| Crystal | Symmetry | System | Functional | Remark | Result |
|---|---|---|---|---|---|
| α-cristobalite SiO2(101) with 4.9 Si-CH3 per nm² | - | O atom (in C5H8O2; bonded to C, and to Si of the surface; accepting an H bond from O) of reacted acetylacetone (enol) (turned into C6H11O2 (with CH3 from the slab, on Si)), coverage 0.61 per nm² | r²SCAN on r²SCAN+rVV10 geometries | other products may be lower | ground-state Bader charge of O -1.39 e; net Bader charge of the core-ionized oxygen atom, core-hole charge included -0.80 e; number of electrons gained by the adsorbate on core-hole formation from Bader analysis, which overestimates the charge transfer 0.31 |
| added Ru atom in a-NbN | - | initially placed in the largest voids and relaxed, averaged over sites | DFT-r2SCAN | this method missed its lab check; a learned potential made the glass; the glass settled further at some sites; single hops understate the barrier to diffusion | Em of the easiest single hop 1.89 eV; solution energy at the transition state of the lowest-barrier hop (bulk Ru reference) 2.38 eV |
| Al(CH3CH(CH2)CH3)(Me-amd) adsorbed on Al-terminated θ-CuAl2(001) | - | Me-amd: N,N'-dimethylacetamidinate | r²SCAN+rVV10//rev-vdW-DF2 | the same calculation in rev-vdW-DF2 missed its lab check | E_form using solid Al and CH4, NH3 and H2 gases as references 5.01 eV |
| a-GaZnO (Ga:Zn = 1:5) | - | Zn atom (bonded to 4 O; 3.67 Å from the defect) at interstitial H (charge -1; as a hydroxyl; nearest metals Zn at 2.4 Å, Zn at 2.4 Å, Zn at 2.6 Å, Zn at 2.6 Å and Zn at 3.3 Å) | LAK on r²SCAN geometries | such values missed their lab check; a learned potential made the glass; it may ionize in a larger cell; metals trap two of the electrons, and in HSE06 such forms are almost never as stable as charge +1; includes a lasting rearrangement of the glass | electric quadrupole interaction constant C_Q(⁶⁷Zn) -23.9 MHz |
| antipolar orthorhombic (Pbca) HfO2 with Ti on 6.25% of the cation sites | - | clamped to the polar phase's (001) plane at +3% biaxial strain, in its own lowest orientation, one quasi-random Hf30Ti2O64 cell | r²SCAN+rVV10 | - | V/N_cation 33.63 Å³; average biaxial film stress σf (compressive negative) 11.9 GPa |
| free-standing (110) slab of tetragonal (P42/nmc) Hf0.5Zr0.5O2 with 6 cation layers | - | indexed with a = 3.6 Å, b = 3.6 Å, c = 5.2 Å, alternating Hf/Zr layers, coverage of 1 HF per 26 Å² surface cell on each side | LDA on r²SCAN+rVV10 geometries | not checked against measurements; it may have no barrier to the lower form; sensitive to the arrangement of H; only metastable | magnitude of the vacuum-level step across the film 0.01 eV |
| cluster of 4 Sn atoms on adsorbate-free tetragonal W2N(001) isostructural with β-Mo2N | - | most stable isomer not lying flat on the surface | DFT-PBEsol | the surface is metastable, as it has a lower form | minimum intra-cluster Sn-Sn bond length 2.83 angstrom; d_min(N_surf) 2.45 angstrom; Bader charge transfer from the cluster to the support (positive when the cluster loses electrons) -0.05 e; net Hirshfeld spin moment of the cluster 0.0 μB; cluster–support adhesion energy, E_adh (gas-phase cluster fixed in the adsorbed geometry as reference, positive for binding) 9.27 eV |
| dissociative attachment process e + CF3CN → F⁻ + CF2CN in the gas phase | - | parent molecule: trifluoroacetonitrile | B2GP-PLYP-D3(BJ)//ωB97X-D3(BJ) | not checked against measurements | thermochemical reaction threshold ΔE(0 K) 1.61 eV |
| cubic Y2O3 | Ia-3 | Na on Y's site, on the 8a site with 6 O neighbours at a mean 2.28 Å | DD-RSH-CAM | this charge state isn't settled | dNN(Na–O) at q = +1 2.22 angstrom; Na off-site displacement, q = +1 0.55 angstrom; dNN(Na–O) at q = -1 2.36 angstrom; Na off-site displacement, q = -1 0.17 angstrom; dNN(Na–O) at q = -2 2.47 angstrom; Na off-site displacement, q = -2 0.02 angstrom |
| CoCl2(10-14) | - | ligand transfer Cl* + Zn(C2H5)2 → C2H5* + ZnCl(C2H5), which hands C2H5 to a top Co atom (originally bonded to 5 Cl), 1.49 nm² cell | RPBE//r²SCAN+rVV10 | not checked against measurements; its electronic state is in doubt | reaction energy ΔE = E(separated products) − E(separated reactants) -0.01 eV; ΔE from separated reactants to adsorbed products, prior to desorption 0.26 eV; energy to desorb the gaseous product -0.27 eV |
| isolated Al⁰–Ge⁰ atom pair | - | head-on approach along the lowest potential curve found, at the stated c.m. energy | scalar-relativistic ωB97M-V | not checked against measurements | r_min(E = 1 eV) 1.814 angstrom; r_min(E = 3 eV) 1.695 angstrom; r_min(E = 10 eV) 1.470 angstrom; r_min(E = 30 eV) 1.200 angstrom; r_min(E = 100 eV) 0.905 angstrom; r_min(E = 300 eV) 0.688 angstrom |
| Nb on Si's site in a stack of amorphous SiO2 between Ru(0001) electrodes with 1.1 more O per nm² | - | site 2.5 Å from the electrode's outer plane (interface 1), 4 O neighbours, 10.5×10¹³ /cm² | DFT-HSE06 | one site in one model; run without spin; a hybrid's energy for a metal is a doubtful reference; not checked against measurements | formation energy at the electrode's Fermi level (against bcc Nb and Si) -0.04 eV |
| clean Si(111)-(2×2) with adatoms | - | reaction BH3(g) → BH2* + H* (dissociative adsorption; BH2 goes to the Si rest atom and H to the Si adatom) at an adatom and the nearest rest atom (bare Si and bare Si), periodic surface cell, 1.54 nm² | rev-vdW-DF2//r²SCAN+rVV10 | not checked against measurements | ΔE_ads before reaction (negative if bound) -1.52 eV; reaction energy with the separated reactants as the zero of energy, to the product -1.51 eV |
| gas-phase reaction Ir(allyl)(CO)3 → Ir(CO)3 + allyl | - | - | a collision-limit estimate on r²SCAN-D4//PBE0-D3(BJ) | not checked against measurements | log10(k∞,max/s⁻¹) at 200 °C -6.9; log10(k∞,max/s⁻¹) at 300 °C -2.2; log10(k∞,max/s⁻¹) at 400 °C 1.1 |
| amorphous 1:2:1 indium-gallium-zinc oxide | - | Ga atom (bonded to 4 O; 3.80 Å from the defect) at an O vacancy holding two H (charge +2; as one H on metal and a hydroxyl; the missing O was bonded to 1 In, 2 Ga and 1 Zn; nearest metals Zn at 1.8 Å, In at 2.0 Å, Ga at 2.4 Å, Ga at 2.8 Å and Ga at 3.2 Å) | HSE06 on r²SCAN geometries | such values missed their lab check; a learned potential made the glass; includes a lasting rearrangement of the glass | ⁷¹Ga NMR quadrupolar coupling parameter C_Q 11.2 MHz |
| reaction of Nb(O)(OH)2(ONb(O)(OH)2) with HF in water to yield Nb(O)F(OH)2 and Nb(O)(OH)3 | - | in pure water, 1 M undissociated molecules, continuum solvation only | r²SCAN-D4/SMD//B3LYP-D4 | checked against only a few measurements; the continuum hydrates HF too weakly | Gibbs free energy change for the reaction at 25 °C -32.3 kJ/mol |
| Si dangling bond (backed by two O and one Ge) near the interface of SiO2 on Ge(001) | - | 1.1 Å into the amorphous SiO2 from interface 2, total charge +1, reaction: Si-H + H on an anion → bare Si + H2 | DFT-r2SCAN | one path at one site in one model; the bonds that change differ from those named; the same calculation in HSE06 missed its lab check | energy of the transition state relative to the final state 1.24 eV |
| aqueous cleavage of the Si-O bond of Si(OH)-O at a bridgehead of the cage Si(OSiH2O)3SiH (a cluster model of SiO2) by HF with H3O⁺ | - | 3 additional explicit water molecules, 1 M preassociated etchant, alternative associative pathway, not the lowest path found | ωB97M-V/SMD//B3LYP-D4 | this method missed its lab check | Gibbs energy of activation at 25 °C taken as the largest increase from the reactants or any preceding minimum 77.5 kJ/mol |
| amorphous InGaZnO4 with a low mass density of 5.53 g cm⁻³ | - | O atom (bonded to 2 Ga and 1 Zn; 2.88 Å from the defect) at an O vacancy holding one H (charge -1; as H on metal; the missing O was bonded to 4 In; nearest metals In at 1.9 Å, In at 2.0 Å, In at 2.5 Å, In at 2.7 Å and Ga at 3.6 Å) | LAK on r²SCAN geometries | such values missed their lab check; a learned potential made the glass; metals trap two of the electrons, and in HSE06 such forms are almost never as stable as charge +1; includes a lasting rearrangement of the glass | ¹⁷O QCC (C_Q) 5.56 MHz |
| the reaction CHC(O)CC(C)O* → CC(O)CC(C)O* + H* on Mo(321) | - | - | optB88-vdW//rev-vdW-DF2 | not checked against measurements | ΔrE for separately adsorbed species 0.08 eV |
| gas-phase dissociative ionization e⁻ + Sn(OH)(dmamp) → Sn(OH)⁺ + dmamp + 2 e⁻ | - | dmamp: 1-dimethylamino-2-methyl-2-propoxo | PBE0-D3(BJ)//ωB97X-D3(BJ) | not checked against measurements | thermochemical reaction threshold ΔE(0 K) 10.70 eV |
| NI⁺ + O + 2e⁻ channel in electron ionization of gaseous NOI | - | - | ωB97M-V//ωB97X-D3(BJ) | not checked against measurements; spin-contaminated | thermochemical reaction threshold ΔE(0 K) 15.26 eV |
| Ga2O3 in the amorphous state | - | O atom (bonded to 3 Ga; 3.63 Å from the defect) at an O vacancy holding one H (charge -1; as H on metal; the missing O was bonded to 3 Ga; nearest metals Ga at 1.1 Å, Ga at 1.6 Å, Ga at 2.5 Å, Ga at 3.1 Å and Ga at 3.4 Å) | DFT-r2SCAN | not checked against measurements; a learned potential made the glass; metals trap two of the electrons, and in HSE06 such forms are almost never as stable as charge +1; without the cell's charged background, about 0.2 eV higher per unit of positive charge; with the core hole its sign may differ | initial-state chemical shift of the O 1s binding energy from its mean in the defect-free film -0.54 eV; ΔEB(O 1s, initial state) with respect to the same site in the defect-free cell 0.09 eV |
| a-InGaO (In:Ga = 3:1) | - | In atom (bonded to 4 O; to 5 O without the defect; 2.26 Å from the defect) at an O vacancy (charge 0; the missing O was bonded to 3 In; nearest metals In at 1.8 Å, In at 2.2 Å, In at 2.3 Å, In at 2.8 Å and Ga at 3.8 Å) | DFT-r2SCAN | not checked against measurements; a learned potential made the glass; with the core hole its sign may differ | initial-state chemical shift of the In 1s binding energy from its mean in the defect-free film 0.31 eV; ΔEB(In 1s, initial state) with respect to the same site in the defect-free cell 0.34 eV |
| wurtzite AlN with 33.3% Sc on the cation sublattice | - | Al32Sc16N48 SQS (one configuration), (0001) film strained biaxially by -1%, homogeneous +P to -P or reverse switching through the layered hexagonal structure | DFT (LDA) | the same calculation in r2SCAN+rVV10 missed its lab check; real films switch at far lower fields | theoretical intrinsic coercivity from the steepest slope of the polarization-reversal path, forward 23.8 MV/cm; intrinsic Ec from the steepest slope of the path (backward) 23.7 MV/cm |
| L10 CdPd | - | single-crystalline, (110) top surface, I ∥ [001], specularity parameter p = 0 at all surfaces | r²SCAN + a Boltzmann size-effect model | not checked against measurements; its bulk resistivity comes from a calculation that missed its lab check | ρ(295 K) of a square wire, w = h = 5 nm 19.6 μΩ cm; ρ(295 K) of a square wire, w = h = 10 nm 10.9 μΩ cm; ρ(295 K) of a square wire, w = h = 20 nm 6.46 μΩ cm |
| gas-phase dissociation SiF3(OiPr) → SiF3 + OiPr | - | - | ωB97M-V//ωB97X-D3(BJ) | not checked against measurements | D_0 5.50 eV |
| orthorhombic Hf0.5Zr0.5O2(100) on amorphous SiO2 | - | O atom (bonded to 1 H at 0.96 Å, 1 Si at 1.67 Å and 1 Zr at 2.32 Å; bonded to the added H; 0.9 Å into the amorphous SiO2 from the interface) at interstitial H (charge +1; 1.4 Å into the amorphous SiO2 from the interface) in a stack | HSE06 ΔSCF | atoms' shifts narrowly missed their lab check; one small model of the interface; the alloy is an ordered stand-in | O 1s core-level shift (CLS) referenced to the same atom in the defect-free cell 3.41 eV |
| CoSi2(111) slab with one Mo atom substituted at the Co site 0.7 Å below its Si-terminated surface | - | - | RPBE on rescaled rev-vdW-DF2 geometries | the same calculation in rev-vdW-DF2 missed its lab check on pure metals; the thin clean slab is slightly more stable with its upper planes slid | E_f(Mo_Co) vs. solid Mo and FM bulk Co 1.48 eV |
| amorphous In-Ga-Zn oxide (In:Ga:Zn = 1:1:2) | - | Ga atom (bonded to 4 O; 2.63 Å from the defect) at an O vacancy (charge +2; the missing O was bonded to 1 In, 1 Ga and 2 Zn; nearest metals Zn at 2.4 Å, Zn at 2.4 Å, Ga at 2.6 Å, Zn at 3.3 Å and Ga at 3.4 Å) | HSE06 on r²SCAN geometries | such values missed their lab check; a learned potential made the glass; includes a lasting rearrangement of the glass | ⁷¹Ga NMR quadrupolar coupling parameter C_Q 28.6 MHz |
| hydroxylated m-HfO2(-111) slab with 2.3 singly coordinated and 2.3 bridge-bonded OH groups per nm² of surface | - | surface Hf atom (bonded to 6 O, and to Co of the adsorbate; 1.6 Å below the adsorbate-free surface's top heavy atom) beside intact adsorbed CoCp(CO)2, coverage = 0.76/nm2 | r²SCAN on r²SCAN+rVV10 geometries | a bond of the surface opens; less sure, as electrons probably drifted into a level that the hole pulls down | net Bader charge of the core-ionized hafnium atom, core-hole charge included 2.60 e |
| clean Co(0001) single-crystal surface | - | ordered monolayer of the phosphonic acid C11H25O4P (R-PO(OH)2 → RPO3H* + ½ H2, R = 11-hydroxyundecyl), grafting density 4.76 molecules/nm², 1 per simulation cell | rev-vdW-DF2 | this kind of calculation missed its lab check | film thickness from the topmost atom of the uncoated substrate to the topmost atom of the monolayer, ignoring hydrogen 17.0 angstrom |